## CsInSe2 (C2/c)
r2SCAN+rVV10 results
rate of change of the band gap with pressure: 85.0 meV/GPa
calculated hydrostatic deformation potential of the gap (dE_g/dlnV): -2.04 eV
calculated hydrostatic deformation potential of the lowest direct gap (dE/d ln V): -2.04 eV
bulk modulus B: 23.9 GPa

## rubidium germanide (RbGe) (I4_1/acd)
r2SCAN shifted to the HSE06 gap results
ordinary refractive index at 589 nm: 3.71
refractive index along the c axis at 589 nm: 3.73

## intermetallic HfRhIrIn (F-43m)
DFT (r2SCAN) results
magnetic moment: 0.10 μB/atom

## ZrGa2 (I41/amd)
DFT (r2SCAN) results
unscreened Drude plasma frequency ħω_p: 3.96 eV
lowest bare plasma energy over all polarisations: 3.40 eV
lowest volume plasmon energy Ep: 15.29 eV
fraction of incident sunlight absorbed by an opaque specimen: 42 %
fraction of daylight transmitted by a 10-nm-thick film: 18 %
hyperbolic spectral bandwidth Δ(ħω): 0.00 eV